Crystal, Space group, Functional, Magnetization M [μB per atom]
CoAlTe3, "R3m, No. 160", r2SCAN+rVV10, 0.00
cubic BaTiO3, "Pm-3m, No. 221", r2SCAN, 0.00